Within PBEsol, ZnSe in R3m (+1% biaxial strain in the (0001) plane) is found to have a calculated Eg^dir of 1.164 eV. In the lab, unstrained ZnSe (cubic, F-43m) shows a band gap of 2.8 eV.

Within HSE06@PBE, orthorhombic Ta₃O₇F in Cmmm, No. 65 is found to have a calculated Eg^dir of 4.672 eV.